Crystal; Space group; System; Theory; Remark; Result; observed
Cu2CdSnSeS3; Cm; (001) surface; r2SCAN; -; surface energy γ 0.31 J m⁻²; -
Hf8Sn7GeO32; Fmmm; -; r2SCANh; -; calculated E_g 3.89 eV; -
K4MgF6; No. 167; -; r2SCAN+rVV10; -; K_0 40 GPa; -
Cs2LiLuCl6; Fm-3m; -; r2SCAN+U, at the ground state's structure; -; predicted Ce³⁺ 5d level position below the host CBM 1.76 eV; -
SrYBiSe4; No. 10; -; HSE06; -; calculated E_g 1.85 eV; -
SmAuPb; No. 186; -; r2SCAN; 4f moments left out; net magnetization 0.00 μB/atom; -
Zn4Se3S; R3m; -; HSE06; -; E_f -0.89 eV atom⁻¹; -
BaCuSF; No. 129; -; r2SCAN+rVV10; -; calculated E_g 1.83 eV; band gap = 3.2 eV (P4/nmm, 298 K, bulk, undoped)
Ba2Si5N8; No. 31; -; PBEsol, at the ground state's structure; -; predicted Ce³⁺ 5d level position below the host CBM 0.99 eV; -
MgHf3N; No. 221; -; r2SCAN; -; "shear elastic modulus 67 GPa; elastic modulus 174 GPa"; -
Ni3Cu; Pm-3m; -; r2SCAN; -; volume per atom 10.7 Å³ per atom; -
Ti2CAs; P63/mmc; -; r2SCAN; -; net magnetization 0.00 μB/atom; -
rock-salt YN; No. 225; -; r2SCAN; -; "shear elastic modulus 129 GPa; elastic modulus 308 GPa"; -
LaSbS3(011) surface; No. 33; -; r2SCAN; -; surface energy γ 0.30 J m⁻²; -
TbAg8Al4; I4/mmm; (110) surface; r2SCAN; -; surface energy γ 1.21 J m⁻²; -
Sc5As4Te(011) surface; No. 71; -; LDA; -; work function φ 4.32 eV; -
Mg3InGaO6; No. 160; -; r2SCAN; -; "mass density 4.55 g/cm^3; energy relative to the most stable decomposition products 52 meV/atom; E_coh 4.97 eV atom⁻¹"; -
Cs2NaSbCl6 double perovskite(210) surface; No. 225; -; r2SCAN+rVV10; -; surface energy γ 0.28 J m⁻²; -
L10 MgIn; -; -; r2SCAN+rVV10; -; E_f -0.14 eV atom⁻¹; -
YGeTe3; C2/m; -; r2SCAN+rVV10; -; volume per atom 31.7 Å³ per atom; -
Nb6PdGa(100) surface; No. 200; -; r2SCAN; on the Nb side of (100), with the saddle 1.89 eV below the gas; energy barrier for dissociating gaseous N2 on the surface (r²SCAN) 0.00 eV; -
ScCrC2; No. 194; -; r2SCAN; -; net magnetization 0.00 μB/atom; -
YTa3N6; No. 11; -; r2SCANh; -; calculated E_g 1.38 eV; -
AgGaSe2; No. 115; -; the study of doping limits (r2SCAN, against HSE06's band edges); -; "depth of the n-type pinning level below the bottom of the conduction band 0.09 eV; p-type doping limit above the VBM -0.31 eV"; -